Calculated properties

* amorphous In-Ga oxide (In:Ga = 1:2), O atom (neighbours Ga at 2.11 Å (which has 5 O), In at 2.18 Å (6 O), In at 2.18 Å (6 O), In at 2.31 Å (5 O)), defect-free, quenched sample 2, 1 eV broadening, energy scale calibrated to ZnO's measured peak: r2SCAN with a full core hole (remark: such values missed their lab check; a learned potential made the glass) X-ray absorption onset E_onset at the O K edge (0.25 Mb criterion) 531.37 eV, O K-edge absorption centroid position in the 528–548 eV window 538.08 eV, O K-edge XAS peak position (1st of 4 peaks) 533.5 eV, hν at the 2nd of 4 O K-edge absorption maxima 535.1 eV, oxygen K-edge NEXAFS peak position (3rd peak out of 4) 538.3 eV, O K-edge XAS peak position (4th of 4 peaks) 545.9 eV
* amorphous multicomponent oxide with In, Ga and Zn cations in a mole ratio of 10:1:1, O atom (neighbours In at 2.05 Å (which has 4 O), Zn at 2.08 Å (5 O), In at 2.20 Å (6 O), In at 2.26 Å (6 O); 1.77 Å from the defect) at an O vacancy (charge +2; the missing O was bonded to 4 In; nearest metals In at 2.0 Å, In at 2.2 Å, In at 2.3 Å, In at 2.3 Å and Ga at 3.4 Å), 1 eV line broadening, absolute energy scale set by the measured peak of ZnO: r2SCAN with half a core hole (remark: such values missed their lab check; a learned potential made the glass) X-ray absorption onset E_onset at the O K edge (0.25 Mb criterion) 531.22 eV, O K-edge absorption centroid position in the 528–548 eV window 538.40 eV, O K-edge XAS peak position (1st of 3 peaks) 533.6 eV, hν at the 2nd of 3 O K-edge absorption maxima 537.6 eV, oxygen K-edge NEXAFS peak position (3rd peak out of 3) 546.9 eV
* a-InZnO (In:Zn = 1:3), O atom (neighbours Zn at 1.91 Å (which has 4 O), Zn at 1.92 Å (4 O), In at 2.09 Å (6 O)), quenched structure 6, no defects, broadening of 1 eV, energy axis shifted so the ZnO peak matches experiment: LAK with a full core hole on r2SCAN geometries (remark: such values missed their lab check; a learned potential made the glass) X-ray absorption onset E_onset at the O K edge (0.25 Mb criterion) 531.60 eV, O K-edge absorption centroid position in the 528–548 eV window 538.22 eV, O K-edge XAS peak position (1st of 2 peaks) 533.7 eV, hν at the 2nd of 2 O K-edge absorption maxima 536.1 eV
* amorphous multicomponent oxide with In, Ga and Zn cations in a mole ratio of 3:1:2, O atom (neighbours Zn at 1.91 Å (which has 4 O), Zn at 1.92 Å (4 O), In at 2.07 Å (5 O)), quenched structure 5, no defects, broadening of 1 eV, energy axis shifted so the ZnO peak matches experiment: r2SCAN with half a core hole (remark: such values missed their lab check; a learned potential made the glass) X-ray absorption onset E_onset at the O K edge (0.25 Mb criterion) 531.39 eV, O K-edge absorption centroid position in the 528–548 eV window 538.61 eV, energy of the absorption maximum in the single-peaked O K-edge spectrum 536.6 eV